Computed values

compound & symmetry & system & method & calculated band gap [eV] & experimental value \\
\hline
MoCoP₂ & #194 & (101̄0) facet, film thickness 14.2 Å & WC & 0.0 & - \\
Co₄ZrGe₆ & #121 & (001) facet, film thickness 4.3 Å & HSE & 0.0 & - \\
W₂B₃ & #44 & (100) facet, film thickness 9.1 Å & HSE & 0.0 & - \\
Mg5Pd6Sn & P2/m & - & r2SCAN+rVV10 & 0.0 & - \\
AlInN2 & Cm & - & PBEsol+D3(BJ) & 0.8 & Al0.5In0.5N (alloy, wurtzite, P63mc): optical gap = 2.56 eV (film, sputtered on sapphire, degenerate n-type 10^20-10^21 cm-3, Burstein-Moss shifted) \\
Sr2Sn2Bi & - & (110) film, about 9 Å thick (on the ordered crystal's own axes), with Cd for the outermost Sn & HSE & 0.0 & - \\
ordered Na₀.₅Li₀.₅O & #63 & - & BLYP+D3 & 2.1 & - \\
Cu4As & I4/m & (100) surface, 8.7 Å film & BEEF-vdW & 0.0 & - \\